Calculated properties

## Ba$_{2}$Pd$_{2}$Ga$_{3}$ (space group C2/m)
DFT (r2SCAN) results
plasma energy ħω_p: 3.49 eV
root-mean-square Fermi velocity: 4.60 ×10⁵ m/s
ρλ: 20.5 ×10⁻¹⁶ Ω m²
lowest free-carrier plasma energy: 2.95 eV
largest principal value of ω$_{p}$: 4.30 eV
resistivity scaling figure of merit ρλ for the best axis: 15.0 ×10⁻¹⁶ Ω m²